Computed values

interstitial O2 in amorphous InGaZnO_x (In:Ga:Zn = 1:4:1), Fermi level at the CBM, referenced to gas-phase O2
functional: HSE06 (relaxed in HSE06)
remark: a learned potential made the glass; not checked against measurements, and a related check on crystals missed; without dispersion
standard deviation over sites beside voids of the formation energy (charge 0): 0.40 eV
standard deviation over sites beside voids of the formation energy (charge -1): 0.35 eV
standard deviation over sites beside voids of the formation energy (charge -2): 0.21 eV

amorphous Al2O3 with 7.2 OH per nm², band of the O-H stretch of OH bonded to Al and Hf (one mode per cell) at the reacting site after the step O-H* + HfCl4 → O-HfCl3* + HCl, 1.1 nm² cell
functional: rev-vdW-DF2
remark: such values missed their lab check in r2SCAN+rVV10; one small patch, and a learned potential made the glass; other bonds also changed, which the equation doesn't show; the product may have lower forms
harmonic wavenumber: 3703 cm-1

a-HfO2-coated a-InGaZnO4, O atom (bonded to 2 Ga at 1.88 to 2.06 Å, 1 In at 2.22 Å and 1 Zn at 2.29 Å; 4.7 Å from the defect's centre; 1.6 Å into the amorphous InGaZnO4 from the interface) at a Ga vacancy with added 2 H (charge -1; 4.0 Å into the amorphous InGaZnO4 from the interface) in a stack
functional: PBEsol ΔSCF on HSE06 geometries
remark: atoms' shifts narrowly missed their lab check; one small model of the interface; includes a wider rearrangement of the stack; the passivant doesn't stay bonded at the defect
core-level O 1s binding-energy shift (relative to the same atom without the defect): 0.52 eV
initial-state part of the O 1s shift (relative to the same atom without the defect): 0.78 eV
final-state (screening) part of the O 1s shift (relative to the same atom without the defect): -0.26 eV

amorphous Ga-Zn mixed oxide with a molar Ga-to-Zn ratio of 5:1, O atom (neighbours Ga at 1.85 Å (which has 4 O), Ga at 1.96 Å (4 O), Zn at 2.01 Å (4 O), Ga at 2.25 Å (5 O); 3.12 Å from the defect) at an O vacancy (charge +2; the missing O was bonded to 1 Ga and 2 Zn; nearest metals Ga at 2.3 Å, Zn at 2.9 Å, Ga at 2.9 Å, Zn at 2.9 Å and Ga at 3.3 Å)
functional: r2SCAN with half a core hole
remark: such values missed their lab check; a learned potential made the glass
shift of the onset of the O K-edge absorption (relative to the same atom without the defect): -0.09 eV
shift of the centroid of the O K-edge absorption (relative to the same atom without the defect): 0.19 eV

short-circuited MIM structure (insulator: wurtzite ZnO(0001), electrodes: IrAl(110)), ferroelectric: 8 cation layers, single domain, electrodes: CsCl-type IrAl strained to the ferroelectric, interfaces: abrupt
functional: r2SCAN+rVV10
remark: this method missed its lab check; the electrode is strained by up to 6.5%; an electrode reconstructed; a band edge is near the Fermi level in r2SCAN+rVV10, so carriers may spill into the film; includes any change in the interface's bonding
change in the electron barrier on polarization switching (pointing away from the electrode minus toward it): -0.39 eV
effective screening length: -0.020 Å

stack of two MoSSe monolayers with opposing dipoles (Se-Mo-S/S-Mo-Se) in the AbA BcB arrangement, under a normal load of 1 GPa, stacking sequence read from the bottom, uppercase = anion
functional: rev-vdW-DF2
remark: not checked against measurements
electrostatic potential step (vacuum above minus below): -91.9 mV
interlayer shear mode of rigid layers: 23.7 cm-1
interlayer breathing mode of rigid layers: 39.9 cm-1
splitting of the top two valence bands at K: 96 meV
mean electrostatic potential at the upper layer's atoms minus the lower's: -89.7 mV

the reaction CH3NH* → CH3N* + H* on Al-terminated D023-ZrAl3(110)
functional: harmonic transition-state theory on rev-vdW-DF2
remark: this method missed its lab check on barriers
log10 of the forward rate constant in s⁻¹ (200 °C): 0.6
log10 of the forward rate constant in s⁻¹ (300 °C): 2.8
log10 of the forward rate constant in s⁻¹ (400 °C): 4.4
log10 of the backward rate constant in s⁻¹ (300 °C, per site at unit coverages): 3.5

single substitutional Pt impurity in the surface plane of Ru(10-11)
functional: BEEF-vdW on rescaled rev-vdW-DF2 geometries
remark: the same calculation in rev-vdW-DF2 missed its lab check on pure metals
substitution energy (Pt taken from solid Pt, Ru returned to solid Ru): -0.80 eV
segregation energy (from the like site 4.4 Å deep, negative if this site is favored): -0.83 eV